DFT results

Q: What does r²SCAN give for a Zn atom (bonded to 5 O; 3.62 Å from the defect) at an O vacancy (charge 0; the missing O was bonded to 3 In and 1 Ga; nearest metals Ga at 1.4 Å, In at 1.9 Å, In at 2.2 Å, In at 2.6 Å and Ga at 3.4 Å) in amorphous form of InGaZnO₄ (remark: such values missed their lab check; a learned potential made the glass)?
A: The quadrupole coupling C_Q of ⁶⁷Zn is 25.6 MHz and the field-gradient asymmetry η is 0.42.